First-principles data

Formula, Symmetry, Functional, Remark, Calculated band gap [eV]
K2SnTe3, Cmce, DFT-HSE06, -, 1.76
Sm10Te19, P42/n, r²SCAN+rVV10, 4f levels left out, 0.00